Compound & Symmetry & Functional & Formation energy [eV/atom] \\
\hline
C5Ge2Si3 & Imm2 & GGA-PBEsol & 0.65 \\